Simulation summary

| Crystal | Case | Method | Density of states within about 0.2 eV of the Fermi level [states/eV per atom] |
|---|---|---|---|
| Mn₂VNb | (110) slab, slab thickness of about 10 Å | DFT-PBEsol | 0.917 |